Compound	Symmetry	Case	Functional	Remark	Highest optical phonon frequency at Γ [1/cm]
ordered ZnS0.5Te0.5	P63mc, hexagonal	-	PET-OMat-S (machine-learned potential)	without LO-TO splitting	306
CsCl-type RuSi	Pm-3m, cubic	+3.6% shear strain between [001] and [110]	GGA-PBE	without LO-TO splitting	268
BiCuSeO	P4/nmm, tetragonal	at 4 GPa	PET-OMat-S+D3(BJ) (machine-learned potential)	without LO-TO splitting	450
CdZnH2F2	Cmmm	-	PET-MAD-S 1.6+D3(BJ) (machine-learned potential)	without LO-TO splitting	1480